Calculated properties

With r²SCAN, we obtain for γ-BiB₃O₆ a percentage change in lattice constant a for a volume change of 1% of 0.31, a percentage b-axis strain at 1% volumetric strain of 0.27 and a percentage change in lattice constant c for a volume change of 1% of 0.41. Calculations on CdSnAsP (I2₁2₁2₁) with r²SCAN+rVV10 yield a percentage change in lattice constant a for a volume change of 1% of 0.35, a percentage b-axis strain at 1% volumetric strain of 0.31 and a percentage change in lattice constant c for a volume change of 1% of 0.34. With r²SCAN+rVV10, we obtain for MgHg4S5 (I-4m2) a percentage change in lattice constant a for a volume change of 1% of 0.31 and a percentage change in lattice constant c for a volume change of 1% of 0.38. With r²SCAN, we obtain for CaMg₃O₄ (Cmmm) a percentage change in lattice constant a for a volume change of 1% of 0.33, a percentage b-axis strain at 1% volumetric strain of 0.33 and a percentage change in lattice constant c for a volume change of 1% of 0.34. Calculations on CoFeAlO₄ (P4₁22) with r²SCAN+U yield a percentage change in lattice constant a for a volume change of 1% of 0.33 and a percentage change in lattice constant c for a volume change of 1% of 0.35. Calculations on Zr5Sn4 (P63/mcm) with r²SCAN yield a percentage change in lattice constant a for a volume change of 1% of 0.32 and a percentage change in lattice constant c for a volume change of 1% of 0.35. With r²SCAN, we obtain for Zn3WN4 (I-42m) a percentage change in lattice constant a for a volume change of 1% of 0.33 and a percentage change in lattice constant c for a volume change of 1% of 0.33. Calculations on Ca3Ru2O7 (Cmc21) with r²SCAN (remark: In frozen waves, with the same functional and other k-points, the mode nearest to the one at 399i cm⁻¹ lies at 101, so that frequency is doubtful) yield a percentage change in lattice constant a for a volume change of 1% of 0.30, a percentage b-axis strain at 1% volumetric strain of 0.39 and a percentage change in lattice constant c for a volume change of 1% of 0.31. With r²SCAN, we obtain for Y₇ScO₁₂ (C2/c) a percentage change in lattice constant a for a volume change of 1% of 0.33, a percentage b-axis strain at 1% volumetric strain of 0.33 and a percentage change in lattice constant c for a volume change of 1% of 0.34. With r²SCAN+rVV10, we obtain for ilmenite-type TlSbO₃ a percentage change in lattice constant a for a volume change of 1% of 0.03 and a percentage change in lattice constant c for a volume change of 1% of 0.93. With r²SCAN, we obtain for Y₁₀RhAl₃ (P6₃/mmc) a percentage change in lattice constant a for a volume change of 1% of 0.39 and a percentage change in lattice constant c for a volume change of 1% of 0.23. With r²SCAN, we obtain for SrMg2O3 (Immm) a percentage change in lattice constant a for a volume change of 1% of 0.43, a percentage b-axis strain at 1% volumetric strain of 0.27 and a percentage change in lattice constant c for a volume change of 1% of 0.31. With r²SCAN+rVV10, we obtain for CsBiSiS₄ (P2₁/c) a percentage change in lattice constant a for a volume change of 1% of 0.20, a percentage b-axis strain at 1% volumetric strain of 0.43 and a percentage change in lattice constant c for a volume change of 1% of 0.27. With r²SCAN, we obtain for Na₂Gd₂MgSi₄O₁₂F₂ (P2₁/c) a percentage change in lattice constant a for a volume change of 1% of 0.42, a percentage b-axis strain at 1% volumetric strain of 0.36 and a percentage change in lattice constant c for a volume change of 1% of 0.22. With r²SCAN, we obtain for Zr₃Cu₄Si₂ (P6̄2m) a percentage change in lattice constant a for a volume change of 1% of 0.36 and a percentage change in lattice constant c for a volume change of 1% of 0.28. Calculations on Cu2MgSnS4 (I-42m) with r²SCAN yield a percentage change in lattice constant a for a volume change of 1% of 0.32 and a percentage change in lattice constant c for a volume change of 1% of 0.36. With r²SCAN, we obtain for CaPtGa₂ (Cmcm) a percentage change in lattice constant a for a volume change of 1% of -0.09, a percentage b-axis strain at 1% volumetric strain of 0.52 and a percentage change in lattice constant c for a volume change of 1% of 0.58. Calculations on Sr₃CaCu₄O₈ (Pmmm) with r²SCAN (remark: In frozen waves, with the same functional and other k-points, the mode nearest to the one at 484 cm⁻¹ lies at 505, so that frequency is doubtful) yield a percentage change in lattice constant a for a volume change of 1% of 0.54, a percentage b-axis strain at 1% volumetric strain of 0.23 and a percentage change in lattice constant c for a volume change of 1% of 0.23. Calculations on Ge4Se3S (P-1) with r²SCAN+rVV10 yield a percentage change in lattice constant a for a volume change of 1% of 0.33, a percentage b-axis strain at 1% volumetric strain of 0.34 and a percentage change in lattice constant c for a volume change of 1% of 0.38. With r²SCAN, we obtain for Ba₄GeP (P4/mmm) a percentage change in lattice constant a for a volume change of 1% of 0.33 and a percentage change in lattice constant c for a volume change of 1% of 0.34. Calculations on AgAuF₄ (I4/mcm) with r²SCAN yield a percentage change in lattice constant a for a volume change of 1% of 0.42 and a percentage change in lattice constant c for a volume change of 1% of 0.16. With r²SCAN, we obtain for malayaite (CaSnSiO₅) a percentage change in lattice constant a for a volume change of 1% of 0.51, a percentage b-axis strain at 1% volumetric strain of 0.16 and a percentage change in lattice constant c for a volume change of 1% of 0.43. With r²SCAN, we obtain for two-layer pseudowollastonite (CaSiO3) (C2/c) a percentage change in lattice constant a for a volume change of 1% of 0.41, a percentage b-axis strain at 1% volumetric strain of 0.44 and a percentage change in lattice constant c for a volume change of 1% of 0.18. Calculations on BaRhIn2 (Cmcm) with r²SCAN yield a percentage change in lattice constant a for a volume change of 1% of 0.08, a percentage b-axis strain at 1% volumetric strain of 0.78 and a percentage change in lattice constant c for a volume change of 1% of 0.14. Calculations on α-Cu₂P₂O₇ with r²SCAN yield a percentage change in lattice constant a for a volume change of 1% of 0.66, a percentage b-axis strain at 1% volumetric strain of 0.09 and a percentage change in lattice constant c for a volume change of 1% of 0.47. Calculations on NiAs-type PtSb (P6₃/mmc) with r²SCAN yield a percentage change in lattice constant a for a volume change of 1% of 0.37 and a percentage change in lattice constant c for a volume change of 1% of 0.25. Calculations on tetragonal V₂O(PO₄) with r²SCAN+U (remark: In frozen waves, with the same functional and other k-points, the mode nearest to the one at 139i cm⁻¹ lies at 50i, so that frequency is doubtful; In frozen waves, with the same functional and other k-points, the mode nearest to the one at 231 cm⁻¹ lies at 216, so that frequency is doubtful) yield a percentage change in lattice constant a for a volume change of 1% of 0.24 and a percentage change in lattice constant c for a volume change of 1% of 0.51. Calculations on TaMo2O6 (P42nm) with r²SCAN+U yield a percentage change in lattice constant a for a volume change of 1% of 0.37 and a percentage change in lattice constant c for a volume change of 1% of 0.25. Calculations on La₃GaO₆ (Cmc2₁) with r²SCAN yield a percentage change in lattice constant a for a volume change of 1% of 0.38, a percentage b-axis strain at 1% volumetric strain of 0.39 and a percentage change in lattice constant c for a volume change of 1% of 0.23. Calculations on Ni₂HfSb (P6₃/mmc) with r²SCAN yield a percentage change in lattice constant a for a volume change of 1% of 0.25 and a percentage change in lattice constant c for a volume change of 1% of 0.50. Calculations on ThRhGa (P6̄2m) with r²SCAN yield a percentage change in lattice constant a for a volume change of 1% of 0.44 and a percentage change in lattice constant c for a volume change of 1% of 0.12. Calculations on CoCr2Se4 (C2/m) with r²SCAN yield a percentage change in lattice constant a for a volume change of 1% of 0.44, a percentage b-axis strain at 1% volumetric strain of 0.29 and a percentage change in lattice constant c for a volume change of 1% of 0.32.